Calculated properties

Task: estimate the r²SCAN result for PbHg4F10 (I4/m, #87).
Answer: E_form -1.81 eV atom⁻¹